First-principles data

Si substituting for Al at the Σ5 (310)[001] symmetric tilt grain boundary in θ-CuAl2, 1.1 solute atoms per nm²
functional: r²SCAN
remark: not checked against measurements; may include another fault beside the boundary
segregation energy from the same sort of site in bulk CuAl2 (negative if bound) at the most stable site: -0.22 eV